Computed values

r2SCAN+D3(BJ)-ATM gives the (001) surface plane of orthorhombic Nb6Mo5Ru (No. 71) (6.8 Å thin film) a surface energy per unit area of 3.26 J m-2. PET-OMat-S (machine-learned potential) predicts that LaNiBi (F-43m) has a shear modulus (VRH average) of 37.28 GPa, a modulus of elasticity (Hill average) of 94.21 GPa, a C11 of 151.2 GPa, a C12 of 24.03 GPa, a C44 of 25.67 GPa and a Hill-averaged Poisson ratio of 0.264. HSE03 predicts that the (11-20) surface plane of rhombohedral BaSrPdAl (No. 160) (4.4 Å thin film) (remark: doubtful) has an electronic density of states near the Fermi level (within about 0.2 eV) of 0.743 states/eV per atom. HSE03 predicts that a slab cut parallel to the (110) plane of LaSb (approx. thickness 15 Å, Lu instead of the outermost La) has an electronic density of states near the Fermi level (within about 0.2 eV) of 0.472 states/eV per atom. optPBE-vdW gives the (110) surface plane of tetragonal MgTi2Mo (No. 123) (11.4 Å thin film) an electronic density of states near the Fermi level (within about 0.2 eV) of 1.289 states/eV per atom. AM05 gives BaFeAl3 (Pm-3m) an electronic density of states near the Fermi level (within about 0.4 eV) of 0.389 states/eV per atom. HSE06 hybrid DFT gives the (10-11) surface plane of trigonal Sn3As2S6 (No. 147) (13.2 Å thin film) an IP of 5.05 eV. DFT (PBEsol) gives TaNb2Al (P4/mmm) an incompressibility of 175 GPa. DFT (PBEsol) gives As on the P site in hexagonal Nb4InC2P (No. 187) (site fraction 1/4) an electronic density of states near the Fermi level (within about 0.4 eV) of 0.400 states/eV per atom. r2SCAN+SOC predicts that orthorhombic Hf4PtGa3 (No. 25) has an electronic density of states near the Fermi level (within about 0.4 eV) of 0.519 states/eV per atom. HISS gives a sheet of TiV2Se6 (C2/m) (1 layer) a calculated bandgap of 0.00 eV. HSE06 hybrid DFT gives S on the Se site in monoclinic Cs2Cd2OSe2 (No. 12) (site fraction 1/8) a calculated largest E_g near the Fermi energy of 2.567 eV and a calculated HOMO-LUMO gap of 2.567 eV. MS1 gives Ge on the W site in D019 WIr3 (site fraction 1/6) (remark: doubtful: it includes the strain energy of another functional's geometry) a ΔE_sub of 1.20 eV. HSE06 hybrid DFT predicts that FrNa2Li3P2 (R-3m) has a density of 2.941 g/cc, an average nearest-neighbor distance of 2.686 angstrom, a length of lattice vector a of 5.737 angstrom, a length of lattice vector c of 20.91 angstrom and an average distance from Li to its 2 nearest neighbors of 2.376 angstrom. HISS gives the (100) surface of BaFeSi3 (I4mm) (6.4 Å film) an electronic density of states near the Fermi level (within about 0.2 eV) of 0.187 states/eV per atom, an electron spin polarization in an energy window around E_F of 6.62 % and a maximum atom-resolved spin moment of 2.851 μB. SevenNet-0 (machine-learned potential) predicts that the (110) surface of Fe3Pt2Ni5 (P4/mmm) (7.3 Å film) has a surface energy per unit area of 1.76 J m-2.